Simulation summary

When atomic H adsorbed on Ru(10-15) precovered with 1.2 dmbd per nm² (1.69 nm² cell, dmbd: 2,3-dimethylbutadiene) is calculated with r²SCAN+rVV10//rev-vdW-DF2 (remark: the same calculation in rev-vdW-DF2 missed its lab check on clean surfaces; the clean surface's cell may differ in width), the weakening of adsorption relative to the clean surface (positive if weaker) is -0.02 eV.

We ran r²SCAN+rVV10//rev-vdW-DF2 on OH adsorbate on Rh(211) predosed with 1.7 hfac per square nanometre (1.78 nm² cell, hfac: hexafluoroacetylacetonate) (remark: the same calculation in rev-vdW-DF2 missed its lab check on clean surfaces; the layer has a lower arrangement that the search missed; the search may have missed a lower arrangement of the layer; the slab's lower magnetic state isn't used; the clean surface's cell may differ in width) and found that its weakening of adsorption relative to the clean surface (positive if weaker) is 0.00 eV.

When CH3O adsorbed on Ir(111) precovered with 1.9 acac per nm² (1.61 nm² cell, acac: acetylacetonate) is calculated with r²SCAN+rVV10//rev-vdW-DF2 (remark: the same calculation in rev-vdW-DF2 missed its lab check on clean surfaces; the clean surface's cell may differ in width), the weakening of adsorption relative to the clean surface (positive if weaker) is -0.12 eV.

We ran rev-vdW-DF2 on SiH<sub>3</sub>SiH<sub>2</sub>* on Ni/Si-terminated NiSi(111) bearing 1.9 pre-adsorbed 1-dimethylamino-2-propoxide (dmap) ligands per nm² (1.54 nm² cell, dmap: 1-dimethylamino-2-propoxide) (remark: this method missed its lab check on clean surfaces; the layer has a lower arrangement that the search missed; the clean surface's cell may differ in width) and found that its weakening of adsorption relative to the clean surface (positive if weaker) is 0.20 eV.

When MoO<sub>2</sub>Cl<sub>2</sub> adsorbed on NH-precovered Mo(321) with 12.6 NH per nm² (periodic surface cell of 1.11 square nanometres) is calculated with rev-vdW-DF2 (remark: this method missed its lab check on clean surfaces; a bond is so stretched that an adsorbate may be little more than its pieces; it may split as it lands; an adsorbed state may be short-lived), the weakening of adsorption relative to the clean surface (positive if weaker) is 2.70 eV.

We ran optB88-vdW//rev-vdW-DF2 on SiHI<sub>2</sub> on the N(CH<sub>3</sub>)<sub>2</sub>-modified TaSi<sub>2</sub>(10-12) slab (silicon termination, initial N(CH<sub>3</sub>)<sub>2</sub> surface density 3.9 per nm²) (periodic surface cell of 1.53 square nanometres) (remark: the same calculation in rev-vdW-DF2 missed its lab check on clean surfaces; the layer rearranges into a higher form than its reference, and a lower one may exist; an adsorbed state may be short-lived) and found that its weakening of adsorption relative to the clean surface (positive if weaker) is 1.06 eV.

We ran RPBE//rev-vdW-DF2 on CH<sub>3</sub>C(C)NC adsorbed on the I-precovered (2.2 nm⁻²), Al/Co-terminated CoAl(110) surface (periodic surface cell of 0.91 square nanometres) (remark: the same calculation in rev-vdW-DF2 missed its lab check on clean surfaces; the program warned about an electronic state) and found that its weakening of adsorption relative to the clean surface (positive if weaker) is 0.03 eV.

We ran r²SCAN+rVV10//rev-vdW-DF2 on Al(CH<sub>3</sub>)<sub>2</sub>Cl on Al/Ni-terminated NiAl(110) with preadsorbed acac (2.4 nm⁻²) (1.64 nm² cell, acac: acetylacetonate) (remark: the same calculation in rev-vdW-DF2 missed its lab check on clean surfaces; the clean surface's cell may differ in width) and found that its weakening of adsorption relative to the clean surface (positive if weaker) is 0.04 eV.

When H adatom added to Al/Sc-terminated Al<sub>3</sub>Sc(111) precovered with H at 10.3 nm⁻² (periodic surface cell of 2.03 square nanometres) is calculated with rev-vdW-DF2 (remark: this method missed its lab check on clean surfaces; the clean surface's cell may differ in width), the weakening of adsorption relative to the clean surface (positive if weaker) is 0.36 eV.